When KTeF5 (#57) is calculated with r2SCAN shifted to the HSE06 gap, the long-wavelength limit of the optical refractive index n_∞ is 1.51, the electronic dielectric constant is 2.27, the RI at 589 nm is 1.52, the Δn (long-wavelength limit) is 0.050, the Δn at 589 nm is 0.053 and the Abbe coefficient is 51.